Calculated properties

ordered Cd0.2Zn0.8Se0.4Te0.6 (No. 160) by PET-OMat-S (machine-learned potential) => lowest q = 0 optical phonon frequency ν_opt (minus sign if imaginary) 19.30 cm⁻¹
KLi2Sb (Pmmn) by PET-OMat-S (machine-learned potential) => lowest q = 0 optical phonon frequency ν_opt (minus sign if imaginary) 66.73 cm⁻¹
La2Pt3NiIn2 (No. 156) by DFT-PBEsol => lowest q = 0 optical phonon frequency ν_opt (minus sign if imaginary) 50.93 cm⁻¹
PtIn4 (No. 125) by DFT-PBEsol => lowest q = 0 optical phonon frequency ν_opt (minus sign if imaginary) 35.74 cm⁻¹
Co4ZnGa3 (No. 166) by DFT-PBEsol => lowest q = 0 optical phonon frequency ν_opt (minus sign if imaginary) 130.2 cm⁻¹
YScFe2CGe2 (No. 8) by DFT (r2SCAN) => lowest q = 0 optical phonon frequency ν_opt (minus sign if imaginary) 125.8 cm⁻¹
NbRuAu (Cmcm) by MACE-MPA-0 (machine-learned potential) => lowest q = 0 optical phonon frequency ν_opt (minus sign if imaginary) 53.53 cm⁻¹
BaCaSb (No. 129) by MACE-MPA-0 (machine-learned potential) => lowest q = 0 optical phonon frequency ν_opt (minus sign if imaginary) 43.47 cm⁻¹
La2RuCo3 (No. 194) by DFT (r2SCAN) => lowest q = 0 optical phonon frequency ν_opt (minus sign if imaginary) 54.60 cm⁻¹
TaVB3 (No. 63) by PET-MAD-S 1.6 (machine-learned potential) => lowest q = 0 optical phonon frequency ν_opt (minus sign if imaginary) 129.6 cm⁻¹
Ti5FeN6 (No. 12) by DFT-PBEsol (remark: not the ground state) => lowest q = 0 optical phonon frequency ν_opt (minus sign if imaginary) 77.15 cm⁻¹
BaAgAsTe3 (No. 11) by DFT-PBEsol => lowest q = 0 optical phonon frequency ν_opt (minus sign if imaginary) 28.75 cm⁻¹
Y4CSn2 (No. 139) by SevenNet-l3i5 (machine-learned potential) => lowest q = 0 optical phonon frequency ν_opt (minus sign if imaginary) 66.69 cm⁻¹
Pb2SnSeTe2 (No. 156) by PET-MAD-S 1.6 (machine-learned potential) => lowest q = 0 optical phonon frequency ν_opt (minus sign if imaginary) 23.40 cm⁻¹
ordered NiGe0.5Si0.5 (No. 26) by DFT-PBEsol => lowest q = 0 optical phonon frequency ν_opt (minus sign if imaginary) 126.8 cm⁻¹
RhAl3S6 (No. 148) by DFT-PBEsol => lowest q = 0 optical phonon frequency ν_opt (minus sign if imaginary) 143.1 cm⁻¹
LaRhGe (P63/mmc) by DFT-PBEsol => lowest q = 0 optical phonon frequency ν_opt (minus sign if imaginary) 62.41 cm⁻¹
YCu2As2 (No. 164) by DFT-PBEsol => lowest q = 0 optical phonon frequency ν_opt (minus sign if imaginary) 66.93 cm⁻¹
AgCuS6 (No. 12) by rVV10 => lowest q = 0 optical phonon frequency ν_opt (minus sign if imaginary) 30.45 cm⁻¹
Y6GaSn2 (No. 189) by DFT-PBEsol => lowest q = 0 optical phonon frequency ν_opt (minus sign if imaginary) 58.84 cm⁻¹
ordered LiBa0.5Sr0.5Sb (No. 164) by PET-MAD-S 1.6+D3(BJ) (machine-learned potential) => lowest q = 0 optical phonon frequency ν_opt (minus sign if imaginary) 73.66 cm⁻¹
AgCu2Zn3 (No. 123) by WC => lowest q = 0 optical phonon frequency ν_opt (minus sign if imaginary) 92.27 cm⁻¹
Ti4Nb3Pt2 (P-3m1) by DFT-PBEsol => lowest q = 0 optical phonon frequency ν_opt (minus sign if imaginary) 94.15 cm⁻¹
VP2S6 (No. 146) by rVV10 => lowest q = 0 optical phonon frequency ν_opt (minus sign if imaginary) -373.3 cm⁻¹